MnS2 [Pa-3, No. 205] was studied in PBEsol, where its spin polarisation near the Fermi level equals -94.63 %, its largest spin moment on one atom equals 1.097 μB and its energy relative to the Pnnm structure equals 91.90 meV/atom. In experiments on MnS2 (pyrite, Pa-3), the ordered moment is 5 μB (for Mn).
Within r2SCAN0, Sc7AlN8 [C2/m, No. 12] is found to have a calculated smallest direct gap of 3.190 eV.
Within LDA, NaAu2 [Fd-3m] is found to have a lowest optical phonon at the zone centre (negative if imaginary) of 58.30 cm⁻¹.
Within rSCAN, AgAlTe2 [P-3m1] (+3% biaxial strain in the (0001) plane, other dimensions held) is found to have a calculated band gap of 0.00 eV. In experiments on unstrained AgAlTe2 (chalcopyrite, I-42d), the band gap is 2.2 eV.